DFT results

CaMgLaGa [F-43m, No. 216] was studied in PBEsol, where its incompressibility equals 41 GPa.
Within PET-MAD-S 1.6 (machine-learned potential), RbK3Tl2I6 [C2] is found to have an E_form of -1.52 eV atom⁻¹.
Within HSE03, BaTeSe2 [P4mm, No. 99] (under biaxial strain of +2% in the (001) plane, other dimensions fixed) is found to have a ⟨v_F⟩ of 4.271 10⁵ m/s.
hcp iron (sheared by +0.75% between the [0001] and [1-100] axes) was studied in vdW-DF2, where its electronic density of states near the Fermi level (within about 0.2 eV) equals 1.430 states/eV per atom, its ⟨v_F⟩ equals 3.328 10⁵ m/s, its strain energy per atom equals 0.264 meV per atom and its shear stress equals 1.029 GPa.
sodium hexafluorotitanate (Na2TiF6) [P-62m, No. 189] was studied in r2SCAN (remark: doubtful: two programs disagree under PBEsol), where its ε(0) equals 17.2.
Ca2Au2AsP [C2/m, No. 12] was studied in r2SCAN (remark: doubtful), where its alloy formation enthalpy from the P63mc parent compounds CaAuAs and CaAuP equals -0.513 meV per atom.
Within DD-PBE0, SrNiO3 [P63mc] is found to have a calculated band-gap energy of 3.26 eV.
Within HISS, NbAl2Mn3 [P4/mmm, No. 123] is found to have a lowest optical-branch frequency at the BZ center (negative for an imaginary mode) of 115.1 cm-1.
Within optB88-vdW, CaCuNiP2 [I-4m2, No. 119] is found to have a V/N of 15.0 A^3/atom.
Within DD-r2SCANH, InAl3As2Sb2 [R3m] (+3% biaxial strain in the (0001) plane, other dimensions held) is found to have a calculated smallest valence-to-conduction band gap at the same k-point of 1.009 eV.
MgY3GaSi [I4/mmm] was studied in r2SCAN+D3(BJ)-ATM, where its E_form equals -0.45 eV atom⁻¹.
Within r2SCAN-L, Ti2TaGe3 [Pmmm, No. 47] is found to have an electronic density of states near the Fermi level (within about 0.2 eV) of 0.725 states/eV per atom.
Na2LaScSeS3 [Pm, No. 6] (under biaxial strain of -1% in the (010) plane) was studied in r2SCAN, where its V/N equals 23.3 A^3/atom.
Within PBEsol, ZrAgSi [P-6m2] is found to have an electronic density of states near the Fermi level (within about 0.2 eV) of 0.511 states/eV per atom, a ⟨v_F⟩ of 2.780 10⁵ m/s, an isotropic shear modulus μ (Hill approximation) of 62.83 GPa, a VRH-averaged elastic modulus E of 164.2 GPa, a C11 of 237.0 GPa and a C12 of 126.2 GPa.
Within r2SCAN+D4+SOC, Cd2ZnSeTe2 [Imm2, No. 44] is found to have an E_form of -0.59 eV atom⁻¹.
Within HSE06, Ag2SnSb2 [R-3m, No. 166] is found to have a calculated band-gap energy of 0.00 eV.
Within r2SCAN, PbBiVO5 [P-1, No. 2] is found to have a V/N of 16.1 A^3/atom.
Within HSE12s, NaPbTeF [P4/nmm] (at 6 GPa) is found to have a calculated band-gap energy of 1.71 eV.
Rb2CrF5 [P4/mmm] (+4.5% biaxial strain in the (001) plane, other dimensions held) was studied in PBEsol, where its magnetic moment equals 0.00 μB per atom.
Au2AgZn [P4/mmm] (at 12 GPa) was studied in r2SCAN, where its a equals 2.936 Å, its lattice constant c equals 7.104 Å, its density equals 15.38 g cm⁻³, its average nearest-neighbor distance equals 2.685 Å, its smallest first-neighbour distance of silver equals 2.834 Å and its maximum first-shell Ag–neighbour separation r_max equals 2.936 Å.
CaPdTe [F-43m] was studied in rVV10, where its E_form equals -1.06 eV atom⁻¹.
Within HSE06, BaRhAsO6 [P312, No. 149] (lattice fixed to that of BaRhSbO6) is found to have a lowest optical-branch frequency at the BZ center (negative for an imaginary mode) of 73.34 cm-1.
Within HSE06, Zr3Sc3Ru2Pd4 [I4/mmm, No. 139] is found to have a lowest optical-branch frequency at the BZ center (negative for an imaginary mode) of 57.56 cm-1.
Within r2SCAN, ordered Ga0.375Al0.625 [Cmmm, No. 65] is found to have an intrinsic resistivity at 300 K of 5.1 micro-ohm cm.
Within LDA+SOC, Sr2PtH4 [I4/mmm] is found to have an incompressibility of 53 GPa.
Ga3In2N4Sb [Cm] was studied in HSE03, where its V/N equals 15.5 A^3/atom.
PdMg5 [P-62m, No. 189] was studied in r2SCAN+D3(BJ)-ATM, where its electronic density of states near the Fermi level (within about 0.2 eV) equals 0.353 states/eV per atom.
Within CHGNet 0.3.0 (machine-learned potential), BaMgSO [Cmcm, No. 63] is found to have an isotropic shear modulus μ (Hill approximation) of 18.60 GPa, a VRH-averaged elastic modulus E of 49.65 GPa, a highest Γ-point phonon frequency of the simulation cell of 584.5 cm-1, a Poisson's ratio (Hill) of 0.335, a longitudinal sound velocity v_l (polycrystalline) of 4.247 km/s and a shear sound speed (polycrystalline) of 2.117 km/s.
Experiment gives BeO (P63mc) at ambient pressure a thermal conductivity of 2.1 W/(cm K) (ceramic, 98% BeO). Within PET-OMat-S+D3(BJ) (machine-learned potential), BeO [F-43m] (at 2 GPa) is found to have a direction-averaged lattice contribution to the thermal conductivity at 300 K of 347.7 W/m·K and an orientation-averaged phonon thermal conductivity at 300 K for isotopically pure material of 355.2 W/m·K.
Within LDA (VWN), MoPt2Se4Te2 [P-3m1, No. 164] is found to have an electronic density of states near the Fermi level (within about 0.2 eV) of 0.506 states/eV per atom and a maximum atom-resolved spin moment of 0.000 μ_B.
Within WC, platinum (Pt) [I4/mmm, No. 139] is found to have an electronic density of states near the Fermi level (within about 0.2 eV) of 1.129 states/eV per atom and a ⟨v_F⟩ of 6.552 10⁵ m/s.
Within mBEEF, ThCr2Si2-type BaRh2As2 [I4/mmm] is found to have a calculated band-gap energy of 0.00 eV.